Simulation summary

DFT-r2SCAN gives the F_O defect in a-In-Ga-Zn-O with a cation ratio of In:Ga:Zn = 2:3:1 (nearest neighbors of the original O atom: Ga (1.86 Å), Zn (2.05 Å), In (2.10 Å), In (2.30 Å)) (remark: a learned potential made the glass; not checked against measurements; one site in one model) a Fermi level, counted upwards from the conduction band minimum, at which the ion takes two electrons and parts into a neutral O vacancy and a distant ion (charge +1) of 0.61 eV.
HISS predicts that the F dopant at the O site of amorphous In-Ga-O with cation ratio In:Ga = 2:1 (O site, first shell in the undefected cell: 2 Ga at 1.92, 1.93 Å + 2 In at 2.12, 2.17 Å) (remark: a learned potential made the glass; not checked against measurements; one site in one model) has a Fermi level, counted upwards from the conduction band minimum, at which the ion takes two electrons and parts into a neutral O vacancy and a distant ion (charge +1) of 0.42 eV.
HISS predicts that the F_O defect in a-In-Ga-Zn-O with a cation ratio of In:Ga:Zn = 1:3:6 (O position, pre-defect bond distances (Å): 1.85 (Ga), 1.96 (Zn), 2.05 (Zn), 2.63 (In)) (remark: a learned potential made the glass; not checked against measurements; one site in one model) has a Fermi level, counted upwards from the conduction band minimum, at which the ion takes two electrons and parts into a neutral O vacancy and a distant ion (charge +1) of 0.11 eV.
HISS gives F on O's site in amorphous In-Ga-Zn oxide (In:Ga:Zn = 1:4:1) (at an O site originally bonded to Ga at 1.83 Å, Ga at 1.87 Å, In at 2.25 Å) (remark: a learned potential made the glass; not checked against measurements; one site in one model) a Fermi level, counted upwards from the conduction band minimum, at which the ion takes two electrons and parts into a neutral O vacancy and a distant ion (charge +1) of -0.24 eV.
HISS predicts that F on O's site in amorphous In-Ga oxide (In:Ga = 1:1) (at an O site originally bonded to Ga at 1.83 Å, In at 2.11 Å, In at 2.16 Å) (remark: a learned potential made the glass; not checked against measurements; one site in one model) has a Fermi level, counted upwards from the conduction band minimum, at which the ion takes two electrons and parts into a neutral O vacancy and a distant ion (charge +1) of 0.38 eV.
HSE06 (relaxed in HSE06) gives the Cl_O defect in melt-quenched amorphous InGaZnO4 (quench rate: 3 K/ps) (averaged over sites) (remark: a learned potential made the glass; not checked against measurements; some of the neutral vacancies are shallow in r2SCAN, and may ionise in a larger cell) a Fermi level, counted upwards from the conduction band minimum, at which the ion takes two electrons and parts into a neutral O vacancy and a distant ion (charge +1) of 0.46 eV.
HSE06 (relaxed in HSE06) predicts that the F_O defect in a-In-Ga-Zn-O with a cation ratio of In:Ga:Zn = 5:1:6 (first coordination shell of the O site before defect formation: Zn 1.99 Å, In 2.05 Å, Zn 2.12 Å, In 2.31 Å) (remark: a learned potential made the glass; not checked against measurements; one site in one model) has a Fermi level, counted upwards from the conduction band minimum, at which the ion takes two electrons and parts into a neutral O vacancy and a distant ion (charge +1) of 0.68 eV.
HSE06 (relaxed in HSE06) gives the F_O defect in a-In-Ga-Zn-O with a cation ratio of In:Ga:Zn = 3:1:2 (O site originally coordinated by Ga (1.95 Å) and three In (2.08, 2.19 and 2.27 Å)) (remark: a learned potential made the glass; not checked against measurements; one site in one model) a Fermi level, counted upwards from the conduction band minimum, at which the ion takes two electrons and parts into a neutral O vacancy and a distant ion (charge +1) of -0.02 eV.
DFT-r2SCAN predicts that F on O's site in amorphous Ga-Zn oxide (Ga:Zn = 5:1) (at an O site originally bonded to Ga at 1.83 Å, Ga at 1.84 Å, Ga at 1.92 Å) (remark: a learned potential made the glass; not checked against measurements; one site in one model; includes a lasting rearrangement of the glass) has a Fermi level, counted upwards from the conduction band minimum, at which the ion takes two electrons and parts into a neutral O vacancy and a distant ion (charge +1) of -0.41 eV.
DFT-HSE06 gives the F dopant at the O site of amorphous In-Zn-O with cation ratio In:Zn = 1:3 (O site, d(O–Zn) = 1.97, 1.99, 2.06 Å and d(O–In) = 2.22 Å in the defect-free cell) (remark: a learned potential made the glass; not checked against measurements; one site in one model) a Fermi level, counted upwards from the conduction band minimum, at which the ion takes two electrons and parts into a neutral O vacancy and a distant ion (charge +1) of 0.99 eV.
HSE06 (relaxed in HSE06) gives the F_O defect in a-In-Ga-Zn-O with a cation ratio of In:Ga:Zn = 3:2:1 (at an O site originally bonded to Ga at 1.88 Å, Zn at 2.15 Å, In at 2.17 Å, Ga at 2.25 Å) (remark: a learned potential made the glass; not checked against measurements; one site in one model) a Fermi level, counted upwards from the conduction band minimum, at which the ion takes two electrons and parts into a neutral O vacancy and a distant ion (charge +1) of 0.37 eV.
DFT-r2SCAN gives F on O's site in amorphous In-Ga-Zn oxide (In:Ga:Zn = 1:2:1) (at an O site originally bonded to Ga at 1.84 Å, Ga at 1.93 Å, In at 2.10 Å, Zn at 2.30 Å) (remark: a learned potential made the glass; not checked against measurements; one site in one model) a Fermi level, counted upwards from the conduction band minimum, at which the ion takes two electrons and parts into a neutral O vacancy and a distant ion (charge +1) of 0.49 eV.